Simulation summary

tetragonal germania, F_{O}, 1 in every 16 substituted by DFT-r2SCAN -> unit cell dimension a 4.463 Å, lattice parameter c 2.924 Å, doped-site bond distance d_avg, averaged over the 3 nearest neighbours 2.074 Å, atomic volume change ΔΩ/Ω0 3.853 %
zinc metastannate (ZnSnO3) (R3c), Bi_{Sn}, 1 in every 8 substituted by DFT-PBE -> unit cell dimension a 5.382 Å, lattice parameter c 14.33 Å, doped-site bond distance d_avg, averaged over the 6 nearest neighbours 2.236 Å, atomic volume change ΔΩ/Ω0 1.968 %